compound; symmetry; method; electron effective mass in the ab plane [m₀]; electron m* (∥ c) [m₀]
Al3RhS6; R-3; r²SCAN; 0.78; 0.87